Task: estimate the LAK + Landauer transport result for the Σ51 (117)[1-10] symmetric tilt grain boundary in CsCl-type RhAl (remark: the same calculation in r2SCAN missed its lab check on pure metals' clean boundaries).
Answer: Sharvin-corrected specific resistance 2.39 fΩ m², mean electron reflection probability 51.6 % and ballistic Landauer conductance per unit area 0.2161 ×10¹⁵ S/m²